Calculated properties

formula & space group & functional & min. optical phonon freq. at Γ (imag. as negative) [cm⁻¹] \\
\hline
tetragonal Na2CdSiS4 & I-42m & PET-MAD-S 1.6 (machine-learned potential) & 58.22 \\